{"formula": "dolomite-type SrSnB₂O₆", "case": "compare: mixture", "xc": "BEEF-vdW against the same mixture relaxed again", "ΔE vs. competing-phase mixture (BEEF-vdW) [meV atom⁻¹]": -49}
{"formula": "Pt₃Hf₃Sb₄", "sg": "No. 220", "case": "compare: mixture", "xc": "BEEF-vdW against the same mixture relaxed again", "ΔE vs. competing-phase mixture (BEEF-vdW) [meV atom⁻¹]": 77}
{"formula": "Y₄SbTe₃", "sg": "No. 139", "case": "compare: mixture", "xc": "BEEF-vdW against the same mixture relaxed again", "ΔE vs. competing-phase mixture (BEEF-vdW) [meV atom⁻¹]": 13}
{"formula": "Au₃Bi₄O₁₂", "sg": "No. 204", "case": "compare: mixture", "xc": "BEEF-vdW against the same mixture relaxed again", "ΔE vs. competing-phase mixture (BEEF-vdW) [meV atom⁻¹]": 29}
{"formula": "Ba3Sc2O6", "sg": "I4/mmm", "case": "compare: mixture", "xc": "BEEF-vdW against the same mixture relaxed again", "ΔE vs. competing-phase mixture (BEEF-vdW) [meV atom⁻¹]": -21}
{"formula": "wurtzite-derived Mg₂SbN₃", "case": "compare: mixture", "xc": "BEEF-vdW against the same mixture relaxed again", "ΔE vs. competing-phase mixture (BEEF-vdW) [meV atom⁻¹]": 74}